Simulation summary

EAM (force field) gives the (100) surface of Fe2CoPdNi2 (C2/m) (11.3 Å film) an E_surf of 1.8 J m-2.

r2SCAN gives the (100) surface of LaCoBC (P4/nmm) (9.3 Å film) (remark: doubtful: it includes the strain energy of another functional's geometry) an E_surf of 1.4 J m-2.

HSE06 predicts that the (101̄0) surface plane of CLa₃Sb (P6₃/mmc) (thickness t = 6.0 Å) (remark: doubtful: it includes the strain energy of another functional's geometry) has an E_surf of 0.5 J m-2.

PBEsol gives the (100) surface plane of EuC₂ (europium dicarbide) (I4/mmm) (thickness t = 9.5 Å) an E_surf of 1.1 J m-2.

PBEsol gives the (110) surface plane of Pd₅Pt₄Zn₄ (I4/m) (thickness t = 20.5 Å) an E_surf of 2.0 J m-2.

r2SCAN predicts that the (100) surface plane of As₄CdGeIn₂ (I4̄2m) (thickness t = 9.0 Å) has an E_surf of 0.9 J m-2.

PBEsol+D3(BJ) predicts that the (100) surface plane of BaZnO₂ (barium zincate) (Pnma) (thickness t = 6.0 Å) (remark: doubtful: it includes the strain energy of another functional's geometry) has an E_surf of 1.3 J m-2.

r²SCAN-L predicts that the (001) surface plane of SrZn (Pnma) (thickness t = 15.5 Å) (remark: doubtful: it includes the strain energy of another functional's geometry) has an E_surf of 0.5 J m-2.

EAM (force field) predicts that the (110) surface plane of Ag₉Cu (C2/m) (thickness t = 11.2 Å) has an E_surf of 1.0 J m-2.

r2SCAN gives the (110) surface plane of Cr₂V₃W₆ (C2/m) (thickness t = 12.7 Å) an E_surf of 3.5 J m-2.

MACE-MPA-0 (machine-learned potential) predicts that the (001) surface plane of Hf₃N₇Ti₂Zr₂ (C2/m) (thickness t = 13.9 Å) has an E_surf of 2.1 J m-2.

LDA gives the (100) surface plane of Na₂Se₄SiZn (I4̄) (thickness t = 13.3 Å) (remark: doubtful: it includes the strain energy of another functional's geometry) an E_surf of 0.4 J m-2.

PET-MAD-S 1.6 (machine-learned potential) gives the (100) surface plane of Nb₂Ru₅Ta (Pbam) (thickness t = 5.4 Å) an E_surf of 3.0 J m-2.

HSE06 predicts that the (110) surface plane of Ag₂GeHgSe₂Te₂ (Fmm2) (thickness t = 6.1 Å) (remark: doubtful: it includes the strain energy of another functional's geometry) has an E_surf of 0.3 J m-2.

HSE06 gives the (110) surface plane of Ga₅SnTi₄ (P4/m) (thickness t = 9.0 Å) (remark: doubtful: it includes the strain energy of another functional's geometry) an E_surf of 2.0 J m-2.

r2SCAN predicts that the (001) surface plane of GaIrY (Pnma) (thickness t = 15.4 Å) has an E_surf of 1.6 J m-2.

PBEsol predicts that the (100) surface of RbLiBr2 (P4/nmm) (10.0 Å film) has an E_surf of 0.2 J m-2.

PET-MAD-S 1.6 (machine-learned potential) predicts that the (110) surface plane of PtRhRu₂ (P4mm) (thickness t = 7.6 Å) has an E_surf of 2.7 J m-2.

vdW-DF2 gives the (110) surface of Mg2PtSn (P4/mmm) (4.4 Å film) an E_surf of 0.6 J m-2.

HSE06 predicts that the (100) surface of HfNiSi2 (P4/nmm) (14.6 Å film) (remark: doubtful: it includes the strain energy of another functional's geometry) has an E_surf of 2.1 J m-2.

r²SCAN+rVV10 gives the (101) surface plane of AgAu₄Mn (P4/mmm) (thickness t = 9.4 Å) (remark: not the ground state; doubtful: it includes the strain energy of another functional's geometry) an E_surf of 1.6 J m-2.

SCAN+rVV10 gives the (001) surface of ZrAg4 (Immm) (21.8 Å film) (remark: doubtful: it includes the strain energy of another functional's geometry) an E_surf of 1.2 J m-2.

rev-vdW-DF2 gives the (001) surface plane of Ag₈Al₃ (C2/m) (thickness t = 10.1 Å) (remark: doubtful: it includes the strain energy of another functional's geometry) an E_surf of 1.3 J m-2.

LDA gives the (112̄0) surface plane of CNTa₂ (P6̄m2) (thickness t = 6.0 Å) (remark: doubtful: it includes the strain energy of another functional's geometry) an E_surf of 3.4 J m-2.

PBEsol gives the (100) surface plane of ordered GaP₀.₆As₀.₄ (C2) (thickness t = 17.5 Å) an E_surf of 1.1 J m-2.

vdW-DF2 gives the (112̄0) surface plane of Br₆Hg₂NaRb (R3̄) (thickness t = 3.6 Å) (remark: doubtful: it includes the strain energy of another functional's geometry) an E_surf of 0.1 J m-2.

MEAM (force field) predicts that the (100) surface plane of AlPt₈ (I4/mmm) (thickness t = 4.1 Å) has an E_surf of 2.2 J m-2.

EAM (force field) gives the (110) surface plane of Cu₂Ti₃ (I4/mmm) (thickness t = 8.7 Å) an E_surf of 1.5 J m-2.

r²SCAN+rVV10 gives the (110) surface plane of AlMo₂Ti (F4̄3m) (thickness t = 11.0 Å) an E_surf of 2.5 J m-2.

EAM (force field) predicts that the (100) surface of WCoPt2 (I4/mmm) (7.5 Å film) has an E_surf of 2.3 J m-2.

PET-OMat-S (machine-learned potential) gives the (100) surface of Pd8SbTe2 (C2/m) (21.4 Å film) an E_surf of 0.4 J m-2.

PBEsol gives the (100) surface plane of Fe₄Ge₂Lu (P4₂/mnm) (thickness t = 10.5 Å) an E_surf of 2.2 J m-2.